First-principles data

monoclinic HfO2 (P21/c), Ag on Hf's site, charge -2, spin 1/2, about C1 symmetry
functional: r²SCAN on HSE06 geometries
summed spin population Σρ(Ag): 0.49 electrons
summed spin population Σρ(Hf): 0.01 electrons
summed spin population Σρ(O): 0.50 electrons

wurtzite ZnO (P63mc), Ag on Zn's site next to N on O's site, charge +3, spin 1/2, about Cs symmetry
functional: DD-PBE0 on HSE06 geometries
summed spin population Σρ(Ag): -0.10 electrons
summed spin population Σρ(N): 0.80 electrons
summed spin population Σρ(O): 0.27 electrons
summed spin population Σρ(Zn): 0.02 electrons

wurtzite gallium nitride, Ag-on-Ga substitution, q = -1, S = 1/2, approximately C_3v symmetry
functional: PBEsol on HSE06 geometries
summed spin population Σρ(Ag): 0.29 electrons
summed spin population Σρ(Ga): 0.03 electrons
summed spin population Σρ(N): 0.68 electrons

4H-silicon carbide, Ag-on-Si substitution, polytype: 4H, defect charge: 0, total spin: 3/2, Si site: hexagonal, approx. defect point group: C3v
functional: r²SCAN on HSE06 geometries
summed spin population Σρ(Ag): 0.46 electrons
summed spin population Σρ(C): 2.35 electrons
summed spin population Σρ(Si): 0.18 electrons

monoclinic zirconia, Ag-on-Zr substitution, -2 charge state, S = 1/2, symmetry close to C1
functional: HSE
summed spin population Σρ(Ag): 0.53 electrons
summed spin population Σρ(O): 0.46 electrons
summed spin population Σρ(Zr): 0.01 electrons